When ordered Cd₀.₂₅Zn₀.₇₅S₀.₇₅Se₀.₂₅ [Pm] is calculated with PBEsol, the shortest distance from Zn to its first shell of neighbours is 2.303 Å and the longest distance from Zn to its first shell of neighbours is 2.455 Å. When Na₂Zn₂O₃ (sodium zinc oxide) [P2₁/c] is calculated with r2SCAN, the shortest distance from Zn to its first shell of neighbours is 1.942 Å and the longest distance from Zn to its first shell of neighbours is 2.044 Å. When MnZnS₂ (manganese zinc sulfide) [Cm] is calculated with PBEsol, the shortest distance from Zn to its first shell of neighbours is 2.315 Å and the longest distance from Zn to its first shell of neighbours is 2.330 Å. When Hg2Zn2SeTe3 [Pm] is calculated with PBE, the shortest distance from Zn to its first shell of neighbours is 2.482 Å and the longest distance from Zn to its first shell of neighbours is 2.727 Å. When ordered Cd₀.₇₅Zn₀.₂₅S₀.₂₅Se₀.₇₅ [Pm] is calculated with PBE, the shortest distance from Zn to its first shell of neighbours is 2.378 Å and the longest distance from Zn to its first shell of neighbours is 2.547 Å. When Cd₅ZnSSe₅ [Pm] is calculated with PBE, the shortest distance from Zn to its first shell of neighbours is 2.484 Å and the longest distance from Zn to its first shell of neighbours is 2.536 Å. We ran PBE on EuZnAlP₂ (europium zinc aluminum phosphide) [P2₁/m] and found that its shortest distance from Zn to its first shell of neighbours is 2.463 Å and its longest distance from Zn to its first shell of neighbours is 2.550 Å. When Cs₂Zn₃ZrF₁₂ (cesium zinc zirconium fluoride) [R3̄m] (+3.6% (0001) biaxial strain, out-of-plane dimension fixed) is calculated with r2SCAN (remark: doubtful), the shortest distance from Zn to its first shell of neighbours is 2.023 Å and the longest distance from Zn to its first shell of neighbours is 2.165 Å.